Computed values

Task: estimate the a collision-limit estimate on ωB97M-V//PBE0-D3(BJ) result for the gas-phase reaction VCp2 → VCp + Cp (remark: not checked against measurements).
Answer: maximum possible log10 k∞ at 200 °C, k∞ in s⁻¹ -34.9, maximum possible log10 k∞ at 300 °C, k∞ in s⁻¹ -25.2 and maximum possible log10 k∞ at 400 °C, k∞ in s⁻¹ -18.4

Task: estimate the a collision-limit estimate on r2SCAN-D4//PBE0-D3(BJ) result for the gas-phase reaction AsH2 → AsH + H (remark: not checked against measurements).
Answer: maximum possible log10 k∞ at 200 °C, k∞ in s⁻¹ -16.3, maximum possible log10 k∞ at 300 °C, k∞ in s⁻¹ -10.7 and maximum possible log10 k∞ at 400 °C, k∞ in s⁻¹ -6.8

Task: estimate the a collision-limit estimate on PBE0-D3(BJ) result for the gas-phase reaction Zr(NMe2)3 → Zr(NMe2)2 + NMe2 (remark: not checked against measurements; a ground state's spin is unsure).
Answer: maximum possible log10 k∞ at 200 °C, k∞ in s⁻¹ -21.8, maximum possible log10 k∞ at 300 °C, k∞ in s⁻¹ -14.6 and maximum possible log10 k∞ at 400 °C, k∞ in s⁻¹ -9.7

Q: What does a collision-limit estimate on ωB97M(2)//PBE0-D3(BJ) give for the gas-phase reaction WF5(OH) → WF4(OH) + F (remark: not checked against measurements)?
A: The maximum possible log10 k∞ at 200 °C, k∞ in s⁻¹ is -33.5, the maximum possible log10 k∞ at 300 °C, k∞ in s⁻¹ is -24.7 and the maximum possible log10 k∞ at 400 °C, k∞ in s⁻¹ is -18.5.

Q: What does a collision-limit estimate on ωB97M(2)//PBE0-D3(BJ) give for the gas-phase reaction Pt(PMe3)3 → Pt(PMe3)2 + PMe3 (remark: not checked against measurements)?
A: The maximum possible log10 k∞ at 200 °C, k∞ in s⁻¹ is 6.5, the maximum possible log10 k∞ at 300 °C, k∞ in s⁻¹ is 8.5 and the maximum possible log10 k∞ at 400 °C, k∞ in s⁻¹ is 10.0.

Task: estimate the a collision-limit estimate on PBE0-D3(BJ) result for the gas-phase reaction Ga(iPrCp) → Ga + iPrCp (remark: not checked against measurements).
Answer: maximum possible log10 k∞ at 200 °C, k∞ in s⁻¹ -20.2, maximum possible log10 k∞ at 300 °C, k∞ in s⁻¹ -13.7 and maximum possible log10 k∞ at 400 °C, k∞ in s⁻¹ -9.1

Q: What does a collision-limit estimate on r2SCAN-D4//PBE0-D3(BJ) give for the gas-phase reaction Mo(CO)5(NMe3) → Mo(CO)5 + NMe3 (remark: not checked against measurements)?
A: The maximum possible log10 k∞ at 200 °C, k∞ in s⁻¹ is 4.1, the maximum possible log10 k∞ at 300 °C, k∞ in s⁻¹ is 6.5 and the maximum possible log10 k∞ at 400 °C, k∞ in s⁻¹ is 8.3.

Task: estimate the a collision-limit estimate on ωB97M(2)//PBE0-D3(BJ) result for the gas-phase reaction GeCl3(NSi2H6) → GeCl3 + NSi2H6 (NSi2H6: disilylamido) (remark: not checked against measurements).
Answer: maximum possible log10 k∞ at 200 °C, k∞ in s⁻¹ -22.8, maximum possible log10 k∞ at 300 °C, k∞ in s⁻¹ -15.3 and maximum possible log10 k∞ at 400 °C, k∞ in s⁻¹ -10.1

Q: What does a collision-limit estimate on CCSD(T)//PBE0-D3(BJ) give for the gas-phase reaction AlH(NMe2)2 → AlH(NMe2) + NMe2 (remark: not checked against measurements)?
A: The maximum possible log10 k∞ at 200 °C, k∞ in s⁻¹ is -22.8, the maximum possible log10 k∞ at 300 °C, k∞ in s⁻¹ is -15.3 and the maximum possible log10 k∞ at 400 °C, k∞ in s⁻¹ is -10.1.

Q: What does a collision-limit estimate on PBE0-D3(BJ) give for the gas-phase reaction ScCl3(PMe3) → ScCl3 + PMe3 (remark: not checked against measurements)?
A: The maximum possible log10 k∞ at 200 °C, k∞ in s⁻¹ is 0.7, the maximum possible log10 k∞ at 300 °C, k∞ in s⁻¹ is 3.8 and the maximum possible log10 k∞ at 400 °C, k∞ in s⁻¹ is 6.0.

Task: estimate the a collision-limit estimate on PBE0-D3(BJ) result for the gas-phase reaction W(CO)5(OH2) → W(CO)4(OH2) + CO (remark: not checked against measurements).
Answer: maximum possible log10 k∞ at 200 °C, k∞ in s⁻¹ -1.3, maximum possible log10 k∞ at 300 °C, k∞ in s⁻¹ 2.0 and maximum possible log10 k∞ at 400 °C, k∞ in s⁻¹ 4.3

Q: What does a collision-limit estimate on PBE0-D3(BJ) give for the gas-phase reaction GaH2Et → GaH2 + Et (remark: not checked against measurements)?
A: The maximum possible log10 k∞ at 200 °C, k∞ in s⁻¹ is -12.7, the maximum possible log10 k∞ at 300 °C, k∞ in s⁻¹ is -7.2 and the maximum possible log10 k∞ at 400 °C, k∞ in s⁻¹ is -3.4.